First-principles data

non-crystalline Fe51Co28B21 (at.%) by r2SCAN (remark: a learned potential made the glass) => density 7.663 g/cm³, average atomic coordination 12.3, bond length (mean) 2.445 Å, energy of formation 0.00225 eV/atom
glassy Si0.77B0.23O0.846N0.692 by r2SCAN+rVV10 (remark: a learned potential made the glass) => density 2.543 g/cm³, elastic modulus 127 GPa, mean cationic coordination number ⟨CN⟩ 3.76, bond length (mean) 1.634 Å, energy of formation -1.93 eV/atom
amorphous Y92Hf8 oxide by r2SCAN+rVV10 (remark: a learned potential made the glass) => density 5.496 g/cm³, elastic modulus 118 GPa, mean cationic coordination number ⟨CN⟩ 6.10, bond length (mean) 2.273 Å, energy of formation -3.81 eV/atom
glassy Ge31Te15S54 (at.%) by r2SCAN with HSE06's shift (remark: a learned potential made the glass) => RI at 1550 nm 2.364
glassy (ZnO)0.622(SnO2)0.267(Ga2O3)0.111 by r2SCAN with HSE06's shift (remark: a learned potential made the glass) => RI at 633 nm 2.029
glassy As15Te18.7Se66.3 (at.%) by r2SCAN+D3 (remark: a learned potential made the glass) => ΔEf 0.0513 eV/atom
amorphous Zr62La22Ti16 oxide by r2SCAN+rVV10 (remark: a learned potential made the glass) => density 5.495 g/cm³, elastic modulus 125 GPa, mean cationic coordination number ⟨CN⟩ 6.52, bond length (mean) 2.207 Å, energy of formation -3.66 eV/atom
glassy As40Se10S50 (at.%) by r2SCAN (remark: a learned potential made the glass) => static relative permittivity εr 9.88
glassy (SnO2)0.709(Al2O3)0.143(ZrO2)0.091(ZnO)0.057 by r2SCAN (remark: a learned potential made the glass) => static relative permittivity εr 13.7
glassy (Bi2O3)0.333(ZrO2)0.467(HfO2)0.2 by r2SCAN+rVV10 (remark: a learned potential made the glass) => density 7.705 g/cm³, elastic modulus 78.2 GPa, mean cationic coordination number ⟨CN⟩ 5.76, bond length (mean) 2.198 Å, energy of formation -2.59 eV/atom
glassy (ZnO)0.63(GeO2)0.2(SnO2)0.17 by r2SCAN (remark: a learned potential made the glass) => static relative permittivity εr 13.2
glassy Si0.85Al0.15O0.77N0.77 by r2SCAN with HSE06's shift (remark: a learned potential made the glass) => calculated Tauc band gap 5.41 eV, RI at 633 nm 1.781
glassy (SiO2)0.5(TiO2)0.25(ZnO)0.25 by r2SCAN with HSE06's shift (remark: a learned potential made the glass) => calculated Tauc band gap 4.56 eV, RI at 633 nm 1.743
amorphous Si76Al17Zr7 oxide by r2SCAN with HSE06's shift (remark: a learned potential made the glass) => calculated Tauc band gap 5.95 eV, RI at 633 nm 1.522
glassy Ge29Sb5Te59Se7 (at.%) by r2SCAN+rVV10 (remark: a learned potential made the glass) => density 5.412 g/cm³, elastic modulus 22.4 GPa, average atomic coordination 2.65, bond length (mean) 2.676 Å, energy of formation 0.0246 eV/atom
Al18.2Hf9.9Si8.7Y4.6O32.8N25.8 glass by r2SCAN+rVV10 (remark: a learned potential made the glass) => density 5.230 g/cm³, elastic modulus 154 GPa, mean cationic coordination number ⟨CN⟩ 4.77, bond length (mean) 1.969 Å, energy of formation -2.46 eV/atom
glassy (SiO2)0.478(CaO)0.435(Al2O3)0.087 by r2SCAN with HSE06's shift (remark: a learned potential made the glass) => calculated Tauc band gap 6.42 eV, RI at 633 nm 1.624
Zn-doped Ga2O3 glass (19 cation % Zn) by r2SCAN (remark: a learned potential made the glass) => static relative permittivity εr 11.0
glassy As27Te14Se28S31 (at.%) by r2SCAN with HSE06's shift (remark: a learned potential made the glass; this method failed a lab check: Tauc gap, between like materials) => calculated Tauc band gap 1.38 eV
amorphous Y61Hf23Al16 oxynitride with 35% N by r2SCAN+rVV10 (remark: a learned potential made the glass) => density 5.996 g/cm³, elastic modulus 123 GPa, mean cationic coordination number ⟨CN⟩ 5.48, bond length (mean) 2.211 Å, energy of formation -2.95 eV/atom
glassy (SnO2)0.609(Al2O3)0.087(ZnO)0.174(HfO2)0.13 by r2SCAN (remark: a learned potential made the glass) => static relative permittivity εr 15.0
amorphous Zr47Hf30Ti23 oxide by r2SCAN+rVV10 (remark: a learned potential made the glass) => density 6.355 g/cm³, elastic modulus 129 GPa, mean cationic coordination number ⟨CN⟩ 6.34, bond length (mean) 2.092 Å, energy of formation -3.60 eV/atom
amorphous Al68B32 oxide by r2SCAN+rVV10 (remark: a learned potential made the glass) => density 2.804 g/cm³, elastic modulus 118 GPa, mean cationic coordination number ⟨CN⟩ 4.12, bond length (mean) 1.708 Å, energy of formation -2.99 eV/atom
glassy (Ta2O5)0.51(Al2O3)0.29(Nb2O5)0.2 by r2SCAN with HSE06's shift (remark: a learned potential made the glass) => calculated Tauc band gap 4.49 eV, RI at 633 nm 2.014